DFT results

[r²SCAN] In₂Al₃P₃As₂ (space group Imm2, No. 44), zinc at the aluminum position (Zn_Al) (site 2 of 3), 1 in 15: lattice constant a = 4.016 Å, lattice constant b = 4.054 Å, lattice constant c = 28.74 Å, mean distance from the doped site to its 4 nearest neighbours = 2.408 Å, change in volume per atom = -0.073 %